Formula, Symmetry, experiment, Functional, Result
Mg2AlCSb, P4/mmm, -, r2SCAN, theoretical band gap 0.00 eV
Ac2CdTe4, Fd-3m, -, HSE06, theoretical smallest valence-to-conduction band separation at the same k-point 0.83 eV
KAgH2, I4/mcm, -, HSE06, theoretical band gap 0.93 eV
CsSn, P42/nmc, -, HSE06, theoretical smallest valence-to-conduction band separation at the same k-point 1.67 eV
Cu3SbI6, P31m, -, r²SCAN+rVV10, heat of formation -0.23 eV atom⁻¹
rhombohedral lead zirconate, R3m, -, HSE06, theoretical band gap 4.09 eV
LaCuOTe, P4/nmm, -, PBE, magnetic moment 0.00 Bohr magnetons per atom
MnAlSi, P4/nmm, -, r2SCAN, mean atomic volume 11.9 Å³ per atom
molybdenum trifluoride, R-3c, "ordered moment = 3 μB (distorted ReO3 type, for Mo)", r2SCAN, largest local moment 1.68 Bohr magnetons; spontaneous magnetization 0.00 T; energy gain of the FM state over the most stable alternative spin configuration -40 meV per magnetic atom
TaTcTe4, Pc, -, r²SCAN with spin-orbit coupling, Eg (r2SCAN+SOC) 0.59 eV
HgTeI, P21/c, -, r²SCAN+rVV10, magnetic moment 0.00 Bohr magnetons per atom
K2S, P63/mmc, -, HSE06, theoretical band gap 3.24 eV
LuVO3 perovskite, -, -, "r²SCAN fit to orders, mean field", mean-field TC from exchange constants fitted to the energies of magnetic configurations 133 K
MnRhAs, Pnma, -, r2SCAN, ρ_calc 8.55 g/cm3; energy relative to competing phases 9 meV atom⁻¹; cohesive energy of the solid 4.36 eV atom⁻¹; density of states at the Fermi energy 0.65 per eV per atom
K2PtH3, Cmmm, -, r2SCAN, mean atomic volume 20.1 Å³ per atom
Ni9Ga, Amm2, -, PBE, mean atomic volume 11.2 Å³ per atom